In<sub>5</sub>MgS<sub>8</sub>(10-11) in No. 166 by r²SCAN => surface energy 0.24 J/m²
MgZn2As2 in P-3m1, (20-21) surface by r2SCAN+rVV10 => surface energy 0.71 J/m²